DFT results

Formula; Case; Functional; Remark; Result
a-In–Ga–Zn–O with cation ratio In:Ga:Zn = 3:1:1; "O atom (bonded to 3 In; 2.90 Å from the defect) at interstitial H (charge +1; as a hydroxyl; nearest metals In at 2.6 Å, In at 2.7 Å, In at 2.8 Å, Ga at 2.8 Å and In at 3.0 Å)"; LAK on r²SCAN geometries; "such values missed their lab check; a learned potential made the glass"; ¹⁷O C_Q 5.02 MHz
polar orthorhombic (Pca21) ZrO2 with Si on 12.5% of the cation sites, with the dopants filling adjacent cation planes in turn, normal to the polar phase's a axis; stress-free, Zr28Si4O64 cell; r²SCAN+rVV10; -; "one third of the trace of the static dielectric tensor at fixed strain 27.3; static relative permittivity εr along the long axis a at constant strain 20.2; low-frequency dielectric constant along [010], clamped cell 27.4; static dielectric constant along the polar c axis at fixed strain 34.2"